DFT results

Within DFT-r2SCAN, Co4NdPr (space group Pmmm) (remark: 4f moments left out) is found to have a net magnetization of 0.00 μ_B/atom.

dicalcium hexaborate (Ca2B6O11) (space group P21/c) was studied in DFT-r2SCAN, where its net magnetization equals 0.00 μ_B/atom.

The (201) surface of Rb2WO4 (space group C2/m) was studied in r²SCAN+rVV10, where its surface energy σ equals 0.39 J/m^2.

Within Meep, on r²SCAN+rVV10, InBi4Te7 (space group P-3m1) is found to have a 248 nm extinction ratio as a wire-grid polarizer of 10.6 dB and an optical transmission through the wire-grid polarizer (WGP) at 248 nm of 38 %.

Within r²SCAN+rVV10, InY2 (space group P63/mmc) (remark: the magnetic order is undecided) is found to have a maximum local magnetic moment of 0.33 Bohr magnetons, a net magnetization of 0.00 T, a magnitude of the spin polarization at the Fermi level of 0.00 % and an energy change from FM to the most stable non-FM ordering of -2 meV per magnetic atom.

Within DFT-r2SCAN, Ca2InSbO6 (space group P21/c) is found to have a V/N of 12.5 A^3/atom.

hexagonal InGaO3 (space group P63/mmc) was studied in DFT-HSE06, where its computed band gap equals 3.34 eV. In the lab, InGaO3 (β-Ga2O3 type, C2/m) shows a band gap of 3.3 eV (approximate).

Within r²SCAN+rVV10, Hg2LaTe (space group Cmcm) is found to have a V/N of 28.5 A^3/atom.